Calculated properties

Hf₂GeO₆ in P1̄, No. 2 by DFT-r2SCAN -> V/N 11.0 Å³ per atom
MnIr₂Al₄ in R3̄m, No. 166 by DFT-r2SCAN -> incompressibility 168 GPa